Calculated properties

AM05 gives CrRh₆Ru (P4/mmm, no. 123) a total magnetic moment per atom of 0.22 Bohr magnetons per atom.
PBEsol+DMFT predicts that Ti₂C (P-3m1, no. 164) has a maximum long-time d-shell magnetic moment in the paramagnetic phase of 0.103 μ_B, a largest equal-time local magnetic moment of any d shell of 1.560 μ_B and a ratio of the quasiparticle effective mass to the band mass of 1.133.
SevenNet-l3i5 (machine-learned potential) predicts that Hg₂Ge₂PAs₃ (P1, no. 1) has a polycrystalline shear wave velocity of 1.693 km/s and an elastic Debye temperature θ_D of 192.1 K.
HISS gives IrAg₆ (I4/mmm, no. 139) a computed energy band gap of 0.00 eV.
revTPSS predicts that Cu₂CoPbSe₄ (I-42m, no. 121) (remark: doubtful: it includes the strain energy of another functional's geometry) has a formation energy of -0.09 eV per atom.
r²SCAN+rVV10 gives CdGe₂O₅ (P-1, no. 2) (remark: doubtful: it includes the strain energy of another functional's geometry) a formation energy of -1.77 eV per atom.
PBEsol predicts that Co₃CuNi₄ (Cm, no. 8) ((001)-plane biaxial strain: -3%) has a total magnetic moment per atom of 0.90 Bohr magnetons per atom.
r2SCAN gives LaNiAs (P6₃/mmc, no. 194) a DOS near E_F (about ±0.2 eV) of 0.369 states/eV per atom.
PBEsol gives SrPd₅ (F-43m, no. 216) a Poisson's ratio ν_H in the Hill approximation of 0.354, a polycrystalline P-wave velocity of 4.330 km/s, a polycrystalline shear wave velocity of 2.060 km/s and an elastic Debye temperature θ_D of 265.9 K.
PBEsol+DMFT gives NiGeF4 (C2/c) (at 3 GPa) a maximum long-time d-shell magnetic moment in the paramagnetic phase of 1.932 μ_B and a largest equal-time local magnetic moment of any d shell of 1.949 μ_B.
PBEsol gives ordered PbSe₀.₅S₁.₅ (Pmc2₁, no. 26) a ΔE relative to the Fmm2 configuration of -2.727 meV per atom.
PBEsol gives In2B2As3Bi (Fmm2) a DOS near E_F (about ±0.2 eV) of 0.417 states/eV per atom.